Calculated properties

trigonal Ni2Pt [P-3m1, No. 164], neutral Ni vacancy (VNi), 27-atom host supercell, Pt-rich regime / GGA-PBE / defect formation energy 1.3 eV